## Ag1 Al2 Ga1 Sr1 in No. 44
r2SCAN meta-GGA results
absorptive part of the interband relative permittivity at 0.5 eV: 29
absorptive part of the interband relative permittivity at 0.75 eV: 26
absorptive part of the interband relative permittivity at 1 eV: 17
absorptive part of the interband relative permittivity at 1.25 eV: 13
absorptive part of the interband relative permittivity at 1.5 eV: 14
absorptive part of the interband relative permittivity at 2 eV: 18

## Ca2 Ga1 Pt4 Si3 in No. 115
r2SCAN meta-GGA results
absorptive part of the interband relative permittivity at 3 eV: 7.5
absorptive part of the interband relative permittivity at 5 eV: 6.5

## Ag5 Ba1 La4 in No. 123
r2SCAN meta-GGA results
absorptive part of the interband relative permittivity at 3 eV: 7.3
absorptive part of the interband relative permittivity at 5 eV: 5.4

## ZrCo2Zn in Fm-3m
r2SCAN meta-GGA results
absorptive part of the interband relative permittivity at 0.5 eV: 47
absorptive part of the interband relative permittivity at 0.75 eV: 39
absorptive part of the interband relative permittivity at 1 eV: 33
absorptive part of the interband relative permittivity at 1.25 eV: 35
absorptive part of the interband relative permittivity at 1.5 eV: 28
absorptive part of the interband relative permittivity at 2 eV: 21

## As2 Bi1 Se3 Y6 in No. 12
r²SCAN+rVV10 results
absorptive part of the interband relative permittivity at 3 eV: 7.3
absorptive part of the interband relative permittivity at 5 eV: 8.4

## Ti3VC2As2 in P3m1
r2SCAN meta-GGA results
absorptive part of the interband relative permittivity at 0.5 eV: 62
absorptive part of the interband relative permittivity at 0.75 eV: 44
absorptive part of the interband relative permittivity at 1 eV: 36
absorptive part of the interband relative permittivity at 1.25 eV: 31
absorptive part of the interband relative permittivity at 1.5 eV: 25
absorptive part of the interband relative permittivity at 2 eV: 18

## Ba1 Cu1 Zn4 in No. 12
r2SCAN meta-GGA results
absorptive part of the interband relative permittivity at 0.5 eV: 78
absorptive part of the interband relative permittivity at 0.75 eV: 45
absorptive part of the interband relative permittivity at 1 eV: 35
absorptive part of the interband relative permittivity at 1.25 eV: 31
absorptive part of the interband relative permittivity at 1.5 eV: 23
absorptive part of the interband relative permittivity at 2 eV: 20

## Ca2 Ga4 Ir3 Ni1 in No. 115
r2SCAN meta-GGA results
absorptive part of the interband relative permittivity at 0.5 eV: 58
absorptive part of the interband relative permittivity at 0.75 eV: 58
absorptive part of the interband relative permittivity at 1 eV: 43
absorptive part of the interband relative permittivity at 1.25 eV: 34
absorptive part of the interband relative permittivity at 1.5 eV: 28
absorptive part of the interband relative permittivity at 2 eV: 22

## Er1 Ge1 Sn1 in No. 63
r2SCAN meta-GGA results
absorptive part of the interband relative permittivity at 0.5 eV: 56
absorptive part of the interband relative permittivity at 0.75 eV: 42
absorptive part of the interband relative permittivity at 1 eV: 26
absorptive part of the interband relative permittivity at 1.25 eV: 22
absorptive part of the interband relative permittivity at 1.5 eV: 21
absorptive part of the interband relative permittivity at 2 eV: 17

## Ag3 Zn13 in No. 38
r2SCAN meta-GGA results
absorptive part of the interband relative permittivity at 3 eV: 6.3
absorptive part of the interband relative permittivity at 5 eV: 2.3

## B1 Ba2 Ga1 Pt6 in No. 166
r2SCAN meta-GGA results
absorptive part of the interband relative permittivity at 3 eV: 12
absorptive part of the interband relative permittivity at 5 eV: 5.8

## Ge1 Y1 Zn1 in No. 187
r2SCAN meta-GGA results
absorptive part of the interband relative permittivity at 0.5 eV: 0.02
absorptive part of the interband relative permittivity at 0.75 eV: 1.4
absorptive part of the interband relative permittivity at 1 eV: 4.5
absorptive part of the interband relative permittivity at 1.25 eV: 11
absorptive part of the interband relative permittivity at 1.5 eV: 13
absorptive part of the interband relative permittivity at 2 eV: 18

## Mg2 Pt5 Sb1 in No. 55
r2SCAN meta-GGA results
absorptive part of the interband relative permittivity at 0.5 eV: 54
absorptive part of the interband relative permittivity at 0.75 eV: 29
absorptive part of the interband relative permittivity at 1 eV: 39
absorptive part of the interband relative permittivity at 1.25 eV: 40
absorptive part of the interband relative permittivity at 1.5 eV: 46
absorptive part of the interband relative permittivity at 2 eV: 34

## Cu1 Hf1 Ti1 Zn1 in No. 216
r2SCAN meta-GGA results
absorptive part of the interband relative permittivity at 0.5 eV: 31
absorptive part of the interband relative permittivity at 0.75 eV: 31
absorptive part of the interband relative permittivity at 1 eV: 28
absorptive part of the interband relative permittivity at 1.25 eV: 27
absorptive part of the interband relative permittivity at 1.5 eV: 21
absorptive part of the interband relative permittivity at 2 eV: 13

## Ge1 Pd5 in No. 65
r2SCAN meta-GGA results
absorptive part of the interband relative permittivity at 3 eV: 12
absorptive part of the interband relative permittivity at 5 eV: 5.9

## Ge1 Yb2 in No. 62
r2SCAN meta-GGA results
absorptive part of the interband relative permittivity at 3 eV: 13
absorptive part of the interband relative permittivity at 5 eV: 6.6

## In1 Zn3 Zr2 in No. 69
r2SCAN meta-GGA results
absorptive part of the interband relative permittivity at 0.5 eV: 35
absorptive part of the interband relative permittivity at 0.75 eV: 25
absorptive part of the interband relative permittivity at 1 eV: 25
absorptive part of the interband relative permittivity at 1.25 eV: 20
absorptive part of the interband relative permittivity at 1.5 eV: 22
absorptive part of the interband relative permittivity at 2 eV: 18

## Ge1 Pd3 Sr4 in No. 25
r2SCAN meta-GGA results
absorptive part of the interband relative permittivity at 0.5 eV: 29
absorptive part of the interband relative permittivity at 0.75 eV: 26
absorptive part of the interband relative permittivity at 1 eV: 18
absorptive part of the interband relative permittivity at 1.25 eV: 17
absorptive part of the interband relative permittivity at 1.5 eV: 14
absorptive part of the interband relative permittivity at 2 eV: 12

## Cu1 Pd6 Sn2 in No. 136
r2SCAN meta-GGA results
absorptive part of the interband relative permittivity at 0.5 eV: 133
absorptive part of the interband relative permittivity at 0.75 eV: 49
absorptive part of the interband relative permittivity at 1 eV: 22
absorptive part of the interband relative permittivity at 1.25 eV: 16
absorptive part of the interband relative permittivity at 1.5 eV: 16
absorptive part of the interband relative permittivity at 2 eV: 12

## Y2Ru3Ga in R-3m
r2SCAN meta-GGA results
absorptive part of the interband relative permittivity at 3 eV: 14
absorptive part of the interband relative permittivity at 5 eV: 7.1

## Au1 Ge1 Na1 in No. 44
r2SCAN meta-GGA results
absorptive part of the interband relative permittivity at 0.5 eV: 23
absorptive part of the interband relative permittivity at 0.75 eV: 17
absorptive part of the interband relative permittivity at 1 eV: 14
absorptive part of the interband relative permittivity at 1.25 eV: 9.6
absorptive part of the interband relative permittivity at 1.5 eV: 9.5
absorptive part of the interband relative permittivity at 2 eV: 15

## Nb14 Pd1 Ru1 in No. 65
r2SCAN meta-GGA results
absorptive part of the interband relative permittivity at 0.5 eV: 146
absorptive part of the interband relative permittivity at 0.75 eV: 81
absorptive part of the interband relative permittivity at 1 eV: 52
absorptive part of the interband relative permittivity at 1.25 eV: 41
absorptive part of the interband relative permittivity at 1.5 eV: 35
absorptive part of the interband relative permittivity at 2 eV: 27

## Au1 N1 Ti1 V2 in No. 123
r2SCAN meta-GGA results
absorptive part of the interband relative permittivity at 0.5 eV: 30
absorptive part of the interband relative permittivity at 0.75 eV: 22
absorptive part of the interband relative permittivity at 1 eV: 26
absorptive part of the interband relative permittivity at 1.25 eV: 29
absorptive part of the interband relative permittivity at 1.5 eV: 29
absorptive part of the interband relative permittivity at 2 eV: 25

## Cu1 La2 Ni2 in No. 127
r2SCAN meta-GGA results
absorptive part of the interband relative permittivity at 3 eV: 12
absorptive part of the interband relative permittivity at 5 eV: 6.9